Computed values

r2SCAN+rVV10 run on HNEtMe adsorbed on α-cristobalite SiO2(101) with 2.4 OSiMe3 and 2.4 OH per nm², 0.61 intact molecules per nm² (remark: not checked against measurements; distant slab atoms move, so it may depend on the cell's size; one of several forms of this termination) finished: E_ads (negative for stable adsorption) = -0.72 eV